Computed values

crystal; case; functional; remark; result
bare Cu(110); ordered monolayer of the phosphonic acid C12H27O3P (R-PO(OH)2 → RPO3H* + ½ H2, R = dodecyl), 3.72 molecules per nm², 1 per cell; rev-vdW-DF2; -; "number of gauche defects in the tails 0 per cell; average number of bonds to the surface 3 per molecule; average length of the bonds between the molecule's oxygen and surface copper 2.06 angstrom"
(111) face of bare nickel; ordered monolayer of the carboxylic acid C11H5F17O2 (R-COOH → RCOO* + ½ H2, R = 1H,1H,2H,2H-perfluorodecyl), 1-molecule cell, 2.75 molecules/nm²; rev-vdW-DF2; -; "number of gauche defects in the tails 0 per cell; average number of bonds to the surface 2 per molecule; average length of the bonds between the molecule's oxygen and surface nickel 1.94 angstrom"
(111) face of bare iridium; ordered monolayer of the alcohol C8H18O (R-OH → RO* + ½ H2, R = octyl), 1-molecule cell, 3.93 molecules/nm²; rev-vdW-DF2; -; "number of gauche defects in the tails 0 per cell; average number of bonds to the surface 1 per molecule; distance from the adsorbed molecule's O to the surface Ir it is bonded to 2.00 angstrom"
(111) face of bare platinum; ordered monolayer of the phosphonic acid C11H25O3P (R-PO(OH)2 → RPO3H* + ½ H2, R = undecyl), 1-molecule cell, 3.75 molecules/nm²; rev-vdW-DF2; -; "number of gauche defects in the tails 0 per cell; average number of bonds to the surface 2 per molecule; average length of the bonds between the molecule's oxygen and surface platinum 2.17 angstrom"
bare (110) surface of NiAl; ordered monolayer of the phosphonic acid C12H27O3P (R-PO(OH)2 → RPO3* + H2, R = dodecyl), 2-molecule cell, 3.46 molecules/nm²; rev-vdW-DF2; the molecules pull a cation off the surface, and may etch it; "number of gauche defects in the tails 0 per cell; average number of bonds to the surface 3.5 per molecule; average length of the bonds between the molecule's oxygen and surface aluminum 1.83 angstrom; distance from the adsorbed molecule's O to the surface Ni it is bonded to 2.18 angstrom"
pristine (110) surface of rutile TiO₂; ordered monolayer of the sulfonic acid C12H26O3S (R-SO3H → RSO3* + H*, R = dodecyl, H* on a surface anion), 2-molecule cell, 5.23 molecules/nm²; rev-vdW-DF2; "sensitive to the slab's thickness; not every molecule is bonded to the surface; protons moved, so the layer isn't quite the equation's product"; "number of gauche defects in the tails 0 per cell; average number of bonds to the surface 1 per molecule; average length of the bonds between the molecule's oxygen and surface titanium 2.10 angstrom"
(110) face of bare tungsten; ordered monolayer of the sulfonic acid C18H38O3S (R-SO3H → RSO3* + ½ H2, R = octadecyl), 2-molecule cell, 4.04 molecules/nm²; rev-vdW-DF2; -; "number of gauche defects in the tails 0 per cell; average number of bonds to the surface 3 per molecule; average length of the bonds between the molecule's oxygen and surface tungsten 2.26 angstrom"
bare Ta(110); ordered monolayer of the alcohol C18H38O (R-OH → RO* + ½ H2, R = octadecyl), 4.35 molecules per nm², 1 per cell; rev-vdW-DF2; -; "number of gauche defects in the tails 0 per cell; average number of bonds to the surface 3 per molecule; average length of the bonds between the molecule's oxygen and surface tantalum 2.23 angstrom"
bare (110) surface of RuAl; ordered monolayer of the alkyne C20H38 (R-C≡CH → RCC* + ½ H2, R = octadecyl), 1-molecule cell, 3.99 molecules/nm²; rev-vdW-DF2; r2SCAN+rVV10's magnetism here may be an artefact; "number of gauche defects in the tails 0 per cell; average number of bonds to the surface 6 per molecule; average length of the bonds between the molecule's carbon and surface aluminum 2.04 angstrom; average length of the bonds between the molecule's carbon and surface ruthenium 2.17 angstrom"
(110) face of bare niobium; ordered monolayer of the carboxylic acid C9H18O2 (R-COOH → RCOO* + ½ H2, R = octyl), 2-molecule cell, 5.21 molecules/nm²; rev-vdW-DF2; a carboxylate has bent over, and binds through its carbon too; "number of gauche defects in the tails 0 per cell; average number of bonds to the surface 8.5 per molecule; average length of the bonds between the molecule's oxygen and surface niobium 2.26 angstrom; average length of the bonds between the molecule's carbon and surface niobium 2.49 angstrom"
bare (100) surface of TiN; ordered monolayer of the phosphonic acid C11H23O3P (R-PO(OH)2 → RPO3H* + ½ H2, R = undec-10-enyl), 2-molecule cell, 4.48 molecules/nm²; rev-vdW-DF2; -; "number of gauche defects in the tails 0 per cell; average number of bonds to the surface 2 per molecule; average length of the bonds between the molecule's oxygen and surface titanium 2.07 angstrom"
(111) face of bare aluminum; ordered monolayer of the phosphonic acid C11H25O3P (R-PO(OH)2 → RPO3H* + ½ H2, R = undecyl), 2-molecule cell, 4.15 molecules/nm²; rev-vdW-DF2; -; "number of gauche defects in the tails 0 per cell; average number of bonds to the surface 2 per molecule; average length of the bonds between the molecule's oxygen and surface aluminum 1.94 angstrom"
bare WC(0001), ending in W; ordered monolayer of the thiol C18H38S (R-SH → RS* + ½ H2, R = octadecyl), 5.47 molecules per nm², 2 per cell; rev-vdW-DF2; -; "number of gauche defects in the tails 0 per cell; average number of bonds to the surface 3 per molecule; average length of the bonds between the molecule's sulfur and surface tungsten 2.47 angstrom"